Calculated properties

(0 1 0)-oriented Mn2Co3Si surface in Cmmm, 17.9 Å thin film by r2SCAN -> workfunction 4.72 eV
Nb3B2 in P4/mbm, (101) surface, 5.8 Å film by HISS -> workfunction 3.64 eV; vs experimental value: Nb3B2 (P4/mbm): work function = 3.37 eV (298 K)
Zr2Zn2GaAl, (11-20) film, about 8 Å thick, with Sn for the outermost Al by MS0 -> workfunction 4.53 eV
NiAuSn2 in Pmmn, (010) surface, 9.0 Å film by r2SCAN -> workfunction 4.56 eV
(0 1 0)-oriented LaCo2Zn5 surface in Immm, 10.8 Å thin film by HSE12s -> workfunction 3.80 eV
CoNiGe, (10-10) film, ~11 Å thick, indexed on the ordered crystal's axes, outermost Co replaced by Ru by BEEF-vdW -> workfunction 5.13 eV
YNi2In in P63/mmc, (10-10) surface, 11.3 Å film by HSE12s -> workfunction 3.38 eV
RhNiAl2, (110) film, about 12 Å thick, with gallium in place of the outermost aluminum by HSE06 -> workfunction 4.86 eV
(0001)-oriented Ta2Nb5 surface in R-3m, 13.3 Å thin film by PBEsol -> workfunction 3.94 eV
(1 0 1)-oriented Sc2Cu2Bi surface in P4/mbm, 6.7 Å thin film by PBEsol -> workfunction 3.25 eV
(1 0 0)-oriented TaRhNiCu surface in I-4m2, 5.7 Å thin film by HSE06 -> workfunction 4.55 eV
(1 1 0)-oriented CaNbRh2 surface in P4/mmm, 4.4 Å thin film by rVV10 -> workfunction 3.80 eV
(1 1 0)-oriented Zr4VCN4 surface in I4mm, 4.5 Å thin film by r2SCAN+rVV10 -> workfunction 2.83 eV
TiAs in P213, (001) surface, 5.0 Å film by HSE06 (remark: doubtful) -> workfunction 4.50 eV
(1 1 0)-oriented Co3Pt5 surface in P4/mmm, 5.7 Å thin film by r2SCAN -> workfunction 5.24 eV
(1 1 0)-oriented NbCo2Cu surface in Fm-3m, 6.1 Å thin film by vdW-DF2 -> workfunction 4.50 eV
Fe2Ir in C2/m, (100) surface, 8.3 Å film by BEEF-vdW -> workfunction 4.76 eV
La3NiSi3 in Imm2, (010) surface, 6.5 Å film by PBEsol -> workfunction 3.57 eV
(1 0 0)-oriented SrMg2PtSi surface in I4mm, 4.4 Å thin film by PBEsol -> workfunction 2.56 eV
(1 0 0)-oriented CaPtZnAl2 surface in I4mm, 12.4 Å thin film by r2SCAN -> workfunction 3.94 eV
(0 0 1)-oriented Ba3CaMg surface in Cmcm, 6.2 Å thin film by HSE06 -> workfunction 2.41 eV
FePd2Cu in I4/mmm, (100) surface, 7.8 Å film by PBEsol -> workfunction 4.80 eV
(0 1 0)-oriented MnIr5 surface in Cmmm, 22.7 Å thin film by LDA -> workfunction 5.10 eV
(1 1 0)-oriented Sr2MgZn surface in P4/mmm, 8.2 Å thin film by PBEsol -> workfunction 2.72 eV
(1 1 0)-oriented BaIr8P4 surface in I4/m, 14.6 Å thin film by LDA -> workfunction 5.32 eV
dimanganese boride (Mn2B) in I4/mcm, (1 0 0)-oriented surface, 5.0 Å thin film by PBEsol -> workfunction 3.75 eV
Ti3MoCo2 in P4/mmm, (101) surface, 11.4 Å film by PBEsol -> workfunction 4.18 eV
TiSnSSe3, sheet by MS-PBEl (remark: doubtful) -> workfunction 5.77 eV
(1 1 1)-oriented RhSn2 surface in Fm-3m, 10.9 Å thin film by HSE06 -> workfunction 4.50 eV
(1 1 0)-oriented Ti4WRu3 surface in P4/mmm, 6.5 Å thin film by r2SCAN -> workfunction 4.63 eV
Pb4CdS5 in Immm, (100) surface, 6.1 Å film by r2SCAN -> workfunction 4.51 eV
Pt2PdNi3 in P3m1, (11-20) surface, 5.3 Å film by PBEsol -> workfunction 5.03 eV